{"compound": "ordered Hg0.5Zn0.5As2", "space_group": "#76", "method": "r2SCAN+rVV10", "rigidity modulus [GPa]": 28, "Young's modulus [GPa]": 73}